Q: What does rigid-ion Morse (force field) give for triclinic GeO6SiSn in #1 (+0.8% biaxial strain in the (010) plane)?
A: The volume per atom is 16 Å³/atom.

Q: What does r²SCAN give for orthorhombic Ga4Ti3 in #71?
A: The volume per atom is 16 Å³/atom.